Computed values

Task: estimate the rev-vdW-DF2 result for adsorbed MoOI$_3$ on the Mo–Si-terminated t-MoSi$_2$(110) surface (t = tetragonal).
Answer: shortest bond from adsorbate Mo to surface Si 2.52 Å, shortest bond from adsorbate Mo to surface Mo 2.90 Å, shortest bond from adsorbate I to surface Mo 2.85 Å, shortest bond from adsorbate I to surface Si 3.09 Å, shortest bond from adsorbate O to surface Mo 2.06 Å and longest Mo-I bond length within the adsorbate 2.86 Å